First-principles data

F incorporated on the Te sublattice (FTe) in Bi₃SbTe₆ (R3̄m) (Wyckoff position 3a at (0, 0, 0), chemical potentials most favourable to the defect) was studied in r2SCAN+rVV10 with HSE06 band edges, where its formation energy in the +1 charge state with the Fermi level at the valence band maximum equals 0.90 eV, its formation energy in the 0 charge state with the Fermi level at the valence band maximum equals 1.58 eV and its formation energy in the -1 charge state with the Fermi level at the valence band maximum equals 2.02 eV.
Within DFT-HSE06, a defect pair of Sr incorporated on the Hf sublattice and Ba incorporated on the Hf sublattice (SrHf–BaHf) in monoclinic HfO₂ (remark: the host may rearrange around Ba_Hf–Sr_Hf(0); the host may rearrange around Ba_Hf(+1); a lower state of Ba_Hf(+1) may be missing; the host may rearrange around Sr_Hf(+2)) is found to have an E_bind for Fermi level at the host's own trapped hole's level (positive = bound) of 0.41 eV.
The (001) surface plane of ordered AgInSe₁.₅S₀.₅ (C2) (Se-terminated, with In beneath, from the bulk band edges) was studied in DFT-HSE06, where its electron affinity (EA) equals 4.99 eV.
Within r2SCAN+rVV10 with HSE06 band edges, K incorporated on the Ra sublattice (KRa) in Ra₂SrSe₃ (P3̄m1) (remark: further charges may be stable) is found to have a 0–0 transition energy for electron capture starting from charge state 0 of 2.47 eV, a lattice relaxation energy for electron capture by the 0 charge state of 0.47 eV, a mean phonon energy of the q → q − 1 electron-capture transition with q = 0 of 16 meV, a lower limit on the Huang–Rhys factor for electron capture by a center of charge 0 of 30.0, a classical barrier for electron capture by multiphonon emission at a center of charge 0 of 2.13 eV and a PL peak position for radiative electron capture by the 0 charge state of 2.00 eV.
Within r2SCAN+rVV10 with HSE06 band edges, an Al-on-Cu antisite defect (AlCu) in AgCuAl₂Te₄ (I4̄2m) is found to have a 0–0 transition energy for electron capture starting from charge state +1 of 0.77 eV, a lattice relaxation energy for electron capture by the +1 charge state of 0.29 eV, a mean phonon energy of the q → q − 1 electron-capture transition with q = +1 of 21 meV, a lower limit on the Huang–Rhys factor for electron capture by a center of charge +1 of 13.4, a classical barrier for electron capture by multiphonon emission at a center of charge +1 of 0.21 eV and a PL peak position for radiative electron capture by the +1 charge state of 0.49 eV.
Cl incorporated on the O sublattice (ClO) in olivine-type Ca₂GeO₄ (on the 8d position, fractional coordinates 0.16, 0.54, 0.28) was studied in r2SCAN with HSE06 band edges, where its 300 K emission peak width (FWHM) for capture of a VBM hole by the -1 charge state equals 0.73 eV.
Within r2SCAN+rVV10 with HSE06 band edges, F incorporated on the Se sublattice (FSe) in AgMg₂AlSe₄ (I4̄2m) is found to have a 300 K emission peak width (FWHM) for capture of a VBM hole by the -1 charge state of 0.45 eV.
Within DFT-r2SCAN, the (100) surface of Gd5Ru2O12 (C2/m) (ending in 2 Gd over 2 O) is found to have a magnetic moment within the atomic spheres of the uppermost Gd atoms of 6.79 μ_B and a magnetic moment within the atomic spheres of the uppermost Ru atoms of 1.26 μ_B.
Within DFT-HSE06, a defect pair of a P monovacancy and Zn incorporated on the In sublattice (VP–ZnIn) in ZB InP (remark: shallow levels aren't counted) is found to have a most positive stable charge state of 2 e and a q_min (most negative stable charge) of 0 e.
Within r2SCAN with HSE06 band edges, N incorporated on the O sublattice (NO) in Ba₂TiSi₂O₈ (P4bm) (crystallographic site 2b, atomic coordinates (0.5, 0, 0.37)) is found to have a photoluminescence linewidth at 300 K for recombination of a conduction-band electron with the defect in charge state 0 of 0.74 eV.
Rb vacancy in RbZn4(BO3)3 (P2/c) (in the growth that favours it most) was studied in r2SCAN with HSE06 band edges (remark: further charges may be stable), where its defect formation enthalpy with the Fermi energy at midgap equals 1.07 eV.
A neutral Ge monovacancy (VGe) in ordered Ge₀.₁₈₇₅Si₀.₈₁₂₅ (P1) (Wyckoff position 1a at (0.87, 0.67, 0.36), Ge-rich limit) was studied in DFT-r2SCAN (remark: ends as Si on Ge's site beside a vacancy of Si), where its formation energy without structural relaxation equals 4.22 eV and its total magnetic moment change ΔM equals 0.1 μ_B.
Within DFT-r2SCAN, the (110) surface plane of cubic GaV₄Se₈ (Se-terminated, with Se and V beneath) is found to have a vacuum work function of 5.26 eV.
A Hf self-interstitial (Hfᵢ) in HfS₂ (R3̄m) was studied in r2SCAN+rVV10 with HSE06 band edges, where its (+4/+3) level relative to the valence band maximum equals 1.07 eV and its (+4/+3) level's depth below the conduction band minimum equals 0.71 eV.
Within DFT-HSE06, a Zn-on-W antisite defect (ZnW) in Zn₂WO₄ (C2/c) (remark: further charges may be stable) is found to have a (0/−2) level relative to the valence band maximum of 1.37 eV and a (0/−2) level's depth below the conduction band minimum of 0.50 eV.
Within r2SCAN+rVV10 with HSE06 band edges, a H monovacancy (VH) in C₁₂H₁₈Al₂Cl₆S₂ (C2/c) (Wyckoff site 8f, x = 0.05, y = 0.51, z = 0.22, chemical potentials fixed by the decomposition phases) is found to have a defect formation enthalpy with the Fermi energy at midgap of 2.32 eV.
Interstitial H in BaAl2Te4 (P4/nbm) was studied in r2SCAN+rVV10 with HSE06 band edges, where its no. of unpaired e⁻ (charge +1) equals 0.00, its no. of unpaired e⁻ (charge 0) equals 1 and its no. of unpaired e⁻ (charge -1) equals 0.00.
Within DFT-HSE06, F incorporated on the O sublattice (FO) in sinoite (Si₂N₂O) is found to have a metastable (+1/0) level relative to the valence band maximum of 4.51 eV, a metastable (+1/0) level's depth below the conduction band minimum of 2.10 eV, a metastable (0/−1) level relative to the valence band maximum of 3.26 eV and a metastable (0/−1) level's depth below the conduction band minimum of 3.35 eV.
Within DFT-HSE06, a defect pair of an O monovacancy and F incorporated on the O sublattice (VO–FO) in rutile GeO₂ is found to have a spin magnetic moment in the +3 charge state of 0 μ_B, a spin magnetic moment in the +1 charge state of 0 μ_B and a spin magnetic moment in the 0 charge state of 1 μ_B.
Within r2SCAN+rVV10 with HSE06 band edges, a S-on-Ga antisite defect (SGa) in Bi₃GaS₆ (Cmc2₁) is found to have a 0–0 transition energy for electron capture starting from charge state 0 of 1.23 eV, a lattice relaxation energy for electron capture by the 0 charge state of 0.33 eV, a mean phonon energy of the q → q − 1 electron-capture transition with q = 0 of 31 meV, a lower limit on the Huang–Rhys factor for electron capture by a center of charge 0 of 10.6, a classical barrier for electron capture by multiphonon emission at a center of charge 0 of 0.62 eV and a PL peak position for radiative electron capture by the 0 charge state of 0.90 eV.
Within DFT-HSE06, the (001) surface plane of BaCu₂O₂ (I4₁/amd) (terminated by half a layer of Ba, with O beneath, from the bulk band edges) is found to have an electron affinity (EA) of 1.32 eV.
Within r2SCAN+rVV10 with HSE06 band edges, Eu on Zn's site in ZnSnSb2 (I-42d) (in the growth that favours it most) is found to have a defect formation enthalpy with the Fermi energy at midgap of 1.95 eV.
The (001) surface of BaB4O7 (Pnma) (ending in BaB2O3 (out of BaB4O3) over 2 B (out of BaB4O3), 4 O, 4 O, BaB4O3 and BaB4O3) was studied in DFT-r2SCAN, where its direction-averaged surface stress (tensile positive) equals 0.7 N/m.
The (100) surface plane of Te (C2/m) (Te-terminated, with Te and Te beneath and, on the other side, Te-terminated, with Te beneath) was studied in r2SCAN+rVV10, where its mean tensile surface stress τ (in-plane average) equals 0.5 N/m.
Within r2SCAN with HSE06 band edges, Sr incorporated on the Ag sublattice (SrAg) in Ag₂BeSiS₄ (I4̄) (Wyckoff position 2c at (0, 0.5, 0.25), growth conditions giving the defect its lowest formation energy) is found to have a formation energy in the +1 charge state with the Fermi level at the valence band maximum of 0.11 eV and a formation energy in the -1 charge state with the Fermi level at the valence band maximum of 6.03 eV.
The (111) surface plane of Sr₂MnTiO₆ (Fm3̄m) (terminated by half a layer of Mn, with SrO₃ beneath, from the bulk band edges) was studied in DFT-HSE06, where its electron affinity (EA) equals 2.37 eV.
The (110) surface of PrO (Fm-3m) (ending in half a plane of PrO over PrO) was studied in DFT-r2SCAN, where its surface formation energy equals 1.23 J/m^2.
Within DFT-r2SCAN, the (001) surface plane of orthorhombic V₂C (V-terminated, with C beneath) is found to have a direction-averaged surface stress (tensile positive) of 3.2 N/m.
Within DFT-HSE06, a defect pair of N incorporated on the O sublattice and La incorporated on the Zr sublattice (NO–LaZr) in monoclinic ZrO₂ (remark: the host may rearrange around La_Zr–N_O(+5); La_Zr–N_O(+5) may not be converged) is found to have an E_bind for (La_Zr–N_O)[+5] from La_Zr[0] + N_O[+5] (positive = bound) of 1.43 eV.
Se vacancy in CuZn2AlSe4 (I-42m) (in the growth that favours it most) was studied in r2SCAN with HSE06 band edges, where its formation energy in the +2 charge state with the Fermi level at the valence band maximum equals 1.34 eV, its formation energy in the +1 charge state with the Fermi level at the valence band maximum equals 2.90 eV, its formation energy in the 0 charge state with the Fermi level at the valence band maximum equals 2.87 eV, its formation energy in the -1 charge state with the Fermi level at the valence band maximum equals 4.63 eV and its formation energy in the -2 charge state with the Fermi level at the valence band maximum equals 6.81 eV.
A defect pair of Cu at an interstitial site and La incorporated on the Al sublattice (Cuᵢ–La_Al) in sapphire (Al₂O₃) was studied in DFT-HSE06 (remark: La_Al–Cu_i(+2) is lower with its parts further apart), where its spin magnetic moment in the +2 charge state equals 1 μ_B.
Within DFT-r2SCAN, the (001) surface plane of α-Sr₂P₂O₇ (terminated by O (out of 3 O), with P, O, 2 O (out of 3 O) and Sr beneath, from the bulk band edges) is found to have an ionisation energy of 8.67 eV.